At the optB88-vdW level, trigonal MoS2Se2Ti [P3m1, No. 156] (at the lattice parameters of WMoS2Se2) shows a near-Fermi-level density of states (DOS, window half-width ≈ 0.2 eV) of 0.221 states/eV per atom.